Simulation summary

r²SCAN+rVV10//rev-vdW-DF2 gives C2(ads) on O-precovered Mo(110) with an O areal density of 10.7 × 10^14 cm⁻² (1.12 nm² cell) (remark: the same calculation in rev-vdW-DF2 missed its lab check on clean surfaces; the layer rearranges into a higher form than its reference, and a lower one may exist; the layer has a lower arrangement that the search missed) a formation energy w.r.t. CH4(g) + H2(g) of 3.80 eV and a change in E_ads with respect to the pristine surface (positive = less strongly bound) of 2.02 eV.
r²SCAN+rVV10//rev-vdW-DF2 gives SiH3SiH2SiH2 on the silicon-terminated IrSi(011) surface, Miller index referred to axes b < a < c (remark: the same calculation in rev-vdW-DF2 missed its lab check; an adsorbate has partly split; some starts fell apart, so it may be short-lived) a formation energy w.r.t. SiH4(g) + H2(g) of -2.51 eV.
rev-vdW-DF2 gives cyclo[C(CH2CH3)CH2CH2CHCH]* on Al/Ir-terminated IrAl(110) (remark: this method missed its lab check) a formation energy w.r.t. CH4(g) + H2(g) of 5.05 eV.
r2SCAN meta-GGA gives N on O's site in amorphous InGaZnO4 (at an O site originally bonded to Ga at 1.91 Å, In at 2.14 Å, In at 2.26 Å, In at 2.33 Å, Fermi level at the conduction band minimum, against ½N2 and ½O2) (remark: a learned potential made the glass; not checked against measurements, and a related check on crystals missed; a single hole may be bound too weakly; one site in one model) an E^f (q = 0) of 4.87 eV.
HSE06 hybrid DFT predicts that an interstitial N2 molecule in amorphous In-Zn oxide (In:Zn = 2:1) (at a site beside a void where it rests at charge 0 as an N2 molecule, with N bonded to Zn at 2.43 Å, and N bonded to no metal, Fermi level at the conduction band minimum, against N2 gas) (remark: a learned potential made the glass; not checked against measurements; without dispersion; one site in one model) has an E^f (q = 0) of 2.00 eV.
HSE06 hybrid DFT predicts that a Ga vacancy near the interface of Al2O3 on GaN(0001) (3.4 Å into the GaN from interface 1, the Ga face, (0001), of GaN against Al2O3, at a site bonded to 4 N, Fermi level at the VBM of GaN, against α-Ga) (remark: one site in one model; the defect moves or rebonds away from this site; includes a wider rearrangement of the stack; not converged with the cell's size; a hybrid's energy for a metal is a doubtful reference; not checked against measurements) has a defect formation energy E_f for q = +4 of 1.59 eV, a defect formation energy E_f for q = +3 of 1.97 eV and a defect formation energy E_f for q = +2 of 3.33 eV.
optB88-vdW//rev-vdW-DF2 gives Mo/N-terminated β-Mo2N(001) with adsorbed Mo(NH3) (remark: the same calculation in rev-vdW-DF2 missed its lab check) a formation energy using bulk molybdenum and the gas-phase NH3 molecule as references of 0.57 eV.
HISS predicts that molecular N2 trapped interstitially in an amorphous In/Ga/Zn oxide, In:Ga:Zn = 5:1:3 (at a site beside a void where it rests at charge 0 as an N2 molecule, with N bonded to no metal, and N bonded to Zn at 2.40 Å, Fermi level at the conduction band minimum, against N2 gas) (remark: a learned potential made the glass; not checked against measurements; without dispersion; one site in one model) has an E^f (q = 0) of 1.77 eV.